Simulation summary

Task: estimate the rev-vdW-DF2 result for the Si-terminated hexagonal MoSi2(10-11) surface with a layer of adsorbed I atoms (1.07 nm² of surface per periodic cell) (remark: not checked against measurements; the surface itself rearranges).
Answer: mean formation energy per adsorbate (7.5 per nm², against I2(g)) -1.12 eV and mean formation energy per adsorbate (8.4 per nm², against I2(g)) -1.03 eV

Q: What does RPBE//rev-vdW-DF2 give for SiCl adlayer on Si-terminated TaSi2(10-12) (1.53 nm² of surface per periodic cell) (remark: not checked against measurements; the surface itself rearranges)?
A: The mean formation energy per adsorbate (5.2 per nm², against SiH4(g), HCl(g) and H2(g)) is -0.98 eV, the mean formation energy per adsorbate (6.5 per nm², against SiH4(g), HCl(g) and H2(g)) is -0.85 eV, the mean formation energy per adsorbate (10.5 per nm², against SiH4(g), HCl(g) and H2(g)) is -0.32 eV and the mean formation energy per adsorbate (11.1 per nm², against SiH4(g), HCl(g) and H2(g)) is -0.23 eV.

Q: What does optB88-vdW//rev-vdW-DF2 give for CN-covered Si-terminated PtSi(011) (cell axes b < a < c) (1.58 nm² of surface per periodic cell) (remark: not checked against measurements; the surface itself rearranges; at best metastable in rev-vdW-DF2; a forced packing, past saturation)?
A: The mean formation energy per adsorbate (10.8 per nm², against CH4(g), NH3(g) and H2(g)) is 2.94 eV.

Task: estimate the rev-vdW-DF2 result for an atomic fluorine overlayer on the molybdenum/nitrogen-terminated (001) facet of beta-phase Mo2N (1.08 nm² of surface per periodic cell) (remark: not checked against measurements; the surface itself rearranges; at best metastable in rev-vdW-DF2; may be far too high, as forms that rebuild the surface were set aside).
Answer: mean formation energy per adsorbate (20.4 per nm², against F2(g)) -3.06 eV

Q: What does rev-vdW-DF2 give for atomic P adlayer on Mo(110) (1.12 nm² of surface per periodic cell)?
A: The mean formation energy per adsorbate (14.3 per nm², against PH3(g) and H2(g)) is -1.37 eV and the mean formation energy per adsorbate (15.2 per nm², against PH3(g) and H2(g)) is -1.26 eV.

Q: What does optB88-vdW//rev-vdW-DF2 give for an adlayer of hfac on Ir(211) (1.82 nm² cell, hfac: hexafluoroacetylacetonate) (remark: not checked against measurements)?
A: The mean formation energy per adsorbate (0.5 per nm², against H2O(g), CH4(g), HF(g) and H2(g)) is 7.41 eV, the mean formation energy per adsorbate (1.1 per nm², against H2O(g), CH4(g), HF(g) and H2(g)) is 7.35 eV, the mean formation energy per adsorbate (1.6 per nm², against H2O(g), CH4(g), HF(g) and H2(g)) is 7.46 eV, the mean formation energy per adsorbate (2.2 per nm², against H2O(g), CH4(g), HF(g) and H2(g)) is 7.61 eV and the mean formation energy per adsorbate (2.7 per nm², against H2O(g), CH4(g), HF(g) and H2(g)) is 7.92 eV.

Task: estimate the rev-vdW-DF2 result for an adlayer of Me-amd on Al-terminated θ-CuAl2(001) (1.46 nm² cell, Me-amd: N,N'-dimethylacetamidinate) (remark: not checked against measurements).
Answer: mean formation energy per adsorbate (0.7 per nm², against CH4(g), NH3(g) and H2(g)) 2.38 eV, mean formation energy per adsorbate (1.4 per nm², against CH4(g), NH3(g) and H2(g)) 2.38 eV, mean formation energy per adsorbate (2.1 per nm², against CH4(g), NH3(g) and H2(g)) 2.42 eV, mean formation energy per adsorbate (2.7 per nm², against CH4(g), NH3(g) and H2(g)) 2.53 eV and mean formation energy per adsorbate (3.4 per nm², against CH4(g), NH3(g) and H2(g)) 2.76 eV

Task: estimate the r2SCAN+rVV10//rev-vdW-DF2 result for CH3O adlayer on Al-terminated Al3Ta(110) (1.4 nm² of surface per periodic cell) (remark: not checked against measurements; the surface itself rearranges; lies above a mixture of thinner and denser layers in rev-vdW-DF2).
Answer: mean formation energy per adsorbate (12.2 per nm², against CH4(g), H2O(g) and H2(g)) 0.12 eV

Q: What does r2SCAN+rVV10//rev-vdW-DF2 give for an adlayer of SiH3 on Ni/Si-terminated NiSi(010) (axes b < a < c) (1.16 nm² cell) (remark: not checked against measurements; at best metastable in rev-vdW-DF2)?
A: The mean formation energy per adsorbate (0.9 per nm², against SiH4(g) and H2(g)) is -1.04 eV, the mean formation energy per adsorbate (2.6 per nm², against SiH4(g) and H2(g)) is -1.04 eV, the mean formation energy per adsorbate (6.1 per nm², against SiH4(g) and H2(g)) is -1.00 eV and the mean formation energy per adsorbate (7.8 per nm², against SiH4(g) and H2(g)) is -0.69 eV.

Task: estimate the optB88-vdW//rev-vdW-DF2 result for an adlayer of BH on W(110) (1.14 nm² cell).
Answer: mean formation energy per adsorbate (20.2 per nm², against BH3(g) and H2(g)) -1.51 eV and mean formation energy per adsorbate (23.7 per nm², against BH3(g) and H2(g)) -1.30 eV

Q: What does r2SCAN+rVV10//rev-vdW-DF2 give for RhAl(110) (Al/Rh termination) with an N,N'-dimethylacetamidinate adlayer (1.77 nm² cell, Me-amd: N,N'-dimethylacetamidinate) (remark: not checked against measurements)?
A: The mean formation energy per adsorbate (4.0 per nm², against CH4(g), NH3(g) and H2(g)) is 4.08 eV.

Task: estimate the r2SCAN+rVV10//rev-vdW-DF2 result for CH3C adlayer/TiSi(210) (Si-terminated, b < c < a) (0.97 nm² of surface per periodic cell) (remark: not checked against measurements).
Answer: mean formation energy per adsorbate (1.0 per nm², against CH4(g) and H2(g)) 1.85 eV, mean formation energy per adsorbate (2.1 per nm², against CH4(g) and H2(g)) 1.86 eV, mean formation energy per adsorbate (3.1 per nm², against CH4(g) and H2(g)) 1.86 eV, mean formation energy per adsorbate (4.1 per nm², against CH4(g) and H2(g)) 1.86 eV, mean formation energy per adsorbate (5.1 per nm², against CH4(g) and H2(g)) 2.00 eV and mean formation energy per adsorbate (6.2 per nm², against CH4(g) and H2(g)) 2.08 eV

Q: What does optB88-vdW//rev-vdW-DF2 give for atomic Si on the Si/Ti-terminated Ti5Si3(0001) surface (1.44 nm² of surface per periodic cell) (remark: not checked against measurements; the program warned about an electronic state)?
A: The mean formation energy per adsorbate (0.7 per nm², against SiH4(g) and H2(g)) is -0.37 eV.

Task: estimate the optB88-vdW//rev-vdW-DF2 result for atomic Al adlayer on Ni(111) (0.85 nm² of surface per periodic cell) (remark: not checked against measurements; lies above a mixture of thinner and denser layers in rev-vdW-DF2).
Answer: mean formation energy per adsorbate (4.7 per nm², against Al(s)) -0.83 eV and mean formation energy per adsorbate (7.1 per nm², against Al(s)) -0.87 eV

Q: What does r2SCAN+rVV10//rev-vdW-DF2 give for an adlayer of dmpd on Ru(0001) (1.59 nm² cell, dmpd: 2,4-dimethylpentadienyl) (remark: not checked against measurements)?
A: The mean formation energy per adsorbate (0.6 per nm², against CH4(g) and H2(g)) is 4.29 eV, the mean formation energy per adsorbate (1.3 per nm², against CH4(g) and H2(g)) is 4.48 eV, the mean formation energy per adsorbate (1.9 per nm², against CH4(g) and H2(g)) is 4.61 eV, the mean formation energy per adsorbate (2.5 per nm², against CH4(g) and H2(g)) is 5.05 eV and the mean formation energy per adsorbate (3.8 per nm², against CH4(g) and H2(g)) is 6.28 eV.

Task: estimate the rev-vdW-DF2 result for N adlayer on the mixed Al/Co-terminated CoAl(110) surface (0.91 nm² of surface per periodic cell) (remark: not checked against measurements; the surface itself rearranges).
Answer: mean formation energy per adsorbate (11.0 per nm², against N2(g)) -0.29 eV and mean formation energy per adsorbate (13.2 per nm², against N2(g)) -0.17 eV

Q: What does r2SCAN+rVV10//rev-vdW-DF2 give for an adlayer of atomic O on Si-terminated Mo5Si3(110) (1.01 nm² cell) (remark: not checked against measurements)?
A: The mean formation energy per adsorbate (1.0 per nm², against O2(g)) is -3.71 eV, the mean formation energy per adsorbate (4.0 per nm², against O2(g)) is -3.69 eV, the mean formation energy per adsorbate (6.0 per nm², against O2(g)) is -3.76 eV, the mean formation energy per adsorbate (8.0 per nm², against O2(g)) is -3.71 eV and the mean formation energy per adsorbate (9.9 per nm², against O2(g)) is -3.66 eV.

Q: What does RPBE//rev-vdW-DF2 give for an adlayer of WCp on Si-terminated tetragonal WSi2(112) (1.24 nm² of surface per periodic cell) (remark: not checked against measurements; at best metastable in rev-vdW-DF2; a forced packing, past saturation)?
A: The mean formation energy per adsorbate (4.8 per nm², against W(s), CH4(g) and H2(g)) is 7.42 eV.

Task: estimate the optB88-vdW//rev-vdW-DF2 result for Pt(111) slab with a SiF adsorbate layer (1.29 nm² of surface per periodic cell) (remark: the surface itself rearranges; at best metastable in rev-vdW-DF2; may be far too high, as forms that rebuild the surface were set aside).
Answer: mean formation energy per adsorbate (9.3 per nm², against HF(g), SiH4(g) and H2(g)) -2.74 eV and mean formation energy per adsorbate (10.1 per nm², against HF(g), SiH4(g) and H2(g)) -2.60 eV

Q: What does RPBE//rev-vdW-DF2 give for NH2 adlayer on the Co/Si-terminated CoSi2(110) surface (1.21 nm² of surface per periodic cell) (remark: not checked against measurements; the surface itself rearranges; at best metastable in rev-vdW-DF2)?
A: The mean formation energy per adsorbate (14.0 per nm², against NH3(g) and H2(g)) is 0.39 eV.

Q: What does r2SCAN+rVV10//rev-vdW-DF2 give for Si adatom layer on Si-terminated NbSi2(10-12) (1.53 nm² of surface per periodic cell) (remark: not checked against measurements)?
A: The mean formation energy per adsorbate (0.7 per nm², against SiH4(g) and H2(g)) is -0.24 eV, the mean formation energy per adsorbate (7.8 per nm², against SiH4(g) and H2(g)) is -0.25 eV, the mean formation energy per adsorbate (9.8 per nm², against SiH4(g) and H2(g)) is -0.18 eV, the mean formation energy per adsorbate (11.7 per nm², against SiH4(g) and H2(g)) is -0.12 eV and the mean formation energy per adsorbate (13.7 per nm², against SiH4(g) and H2(g)) is -0.09 eV.

Task: estimate the RPBE//rev-vdW-DF2 result for Cl adlayer on the mixed Co/Si-terminated CoSi(100) surface (1.17 nm² of surface per periodic cell) (remark: not checked against measurements; the surface itself rearranges; at best metastable in rev-vdW-DF2; lies above a mixture of thinner and denser layers in rev-vdW-DF2; may be far too high, as forms that rebuild the surface were set aside).
Answer: mean formation energy per adsorbate (11.9 per nm², against Cl2(g)) -0.71 eV

Task: estimate the rev-vdW-DF2 result for (10-11)-oriented, nitrogen-terminated epsilon-phase TaN with an atomic fluorine overlayer (1.12 nm² of surface per periodic cell) (remark: not checked against measurements; the surface itself rearranges; at best metastable in rev-vdW-DF2; lies above a mixture of thinner and denser layers in rev-vdW-DF2; may be far too high, as forms that rebuild the surface were set aside).
Answer: mean formation energy per adsorbate (18.8 per nm², against F2(g)) -3.55 eV

Task: estimate the optB88-vdW//rev-vdW-DF2 result for atomic Hf on the Hf/N-terminated HfN(100) surface (1.03 nm² of surface per periodic cell) (remark: not checked against measurements; the program warned about an electronic state).
Answer: mean formation energy per adsorbate (1.0 per nm², against Hf(s)) 2.17 eV, mean formation energy per adsorbate (9.7 per nm², against Hf(s)) 0.04 eV and mean formation energy per adsorbate (12.7 per nm², against Hf(s)) 0.22 eV